{"formula": "β-NiB₄O₇", "xc": "r2SCAN+U", "remark": "without LO-TO splitting", "highest-frequency Γ mode without LO–TO splitting [cm-1]": 1182}
{"formula": "ZrTi₂O₆", "sg": "P1", "xc": "r2SCAN meta-GGA", "remark": "without LO-TO splitting", "highest-frequency Γ mode without LO–TO splitting [cm-1]": 805}
{"formula": "K₂Pd₃S₄", "sg": "Fddd", "xc": "r2SCAN meta-GGA", "remark": "without LO-TO splitting", "highest-frequency Γ mode without LO–TO splitting [cm-1]": 359}
{"formula": "Ba₅Hf₄S₁₃", "sg": "I4/mmm", "xc": "r2SCAN+rVV10", "remark": "without LO-TO splitting", "highest-frequency Γ mode without LO–TO splitting [cm-1]": 422}
{"formula": "Ca2ZnGe2O7", "sg": "P-421m", "xc": "r2SCAN meta-GGA", "remark": "has imaginary modes; without LO-TO splitting", "highest-frequency Γ mode without LO–TO splitting [cm-1]": 858}
{"formula": "LiDyS₂", "sg": "R3̄m", "xc": "r2SCAN meta-GGA", "remark": "without LO-TO splitting", "highest-frequency Γ mode without LO–TO splitting [cm-1]": 289}
{"formula": "LaBiF₆", "sg": "Amm2", "xc": "r2SCAN meta-GGA", "remark": "has imaginary modes; without LO-TO splitting", "highest-frequency Γ mode without LO–TO splitting [cm-1]": 438}
{"formula": "AuScS₂", "sg": "R3̄m", "xc": "r2SCAN meta-GGA", "remark": "without LO-TO splitting", "highest-frequency Γ mode without LO–TO splitting [cm-1]": 416}
{"formula": "GdNiBi", "sg": "F-43m", "xc": "r2SCAN meta-GGA", "remark": "without LO-TO splitting", "highest-frequency Γ mode without LO–TO splitting [cm-1]": 155}
{"formula": "KSrPO₄", "sg": "Pnma", "xc": "r2SCAN meta-GGA", "remark": "has imaginary modes; without LO-TO splitting", "highest-frequency Γ mode without LO–TO splitting [cm-1]": 1086}
{"formula": "antifluorite Na₂Te", "xc": "r2SCAN+rVV10", "remark": "without LO-TO splitting", "highest-frequency Γ mode without LO–TO splitting [cm-1]": 162}
{"formula": "Sr6Mn5O15", "sg": "R32", "xc": "r2SCAN+U", "remark": "without LO-TO splitting", "highest-frequency Γ mode without LO–TO splitting [cm-1]": 703}
{"formula": "Nb4SiTe4", "sg": "Pbam", "xc": "r2SCAN+rVV10", "remark": "without LO-TO splitting", "highest-frequency Γ mode without LO–TO splitting [cm-1]": 530}
{"formula": "Li₃TaO₄", "sg": "C2/m", "xc": "r2SCAN meta-GGA", "remark": "without LO-TO splitting", "highest-frequency Γ mode without LO–TO splitting [cm-1]": 761}
{"formula": "BaSrAg₂Se₂F₂", "sg": "P4mm", "xc": "r2SCAN meta-GGA", "remark": "without LO-TO splitting", "highest-frequency Γ mode without LO–TO splitting [cm-1]": 277}
{"formula": "Ca₂VN₃", "sg": "Cmc2₁", "xc": "r2SCAN meta-GGA", "remark": "has imaginary modes; without LO-TO splitting", "highest-frequency Γ mode without LO–TO splitting [cm-1]": 879}